Simulation summary

La6BiPSe4 (C2/m) was studied in r2SCAN+D4 (remark: doubtful: it includes the strain energy of another functional's geometry), where its formation energy equals -2.0 eV per atom. SnIn (P4/mmm) was studied in PBEsol+SOC, where its density of states within about 0.2 eV of the Fermi level equals 0.507 states/eV per atom and its mean Fermi velocity equals 11.07 10⁵ m/s.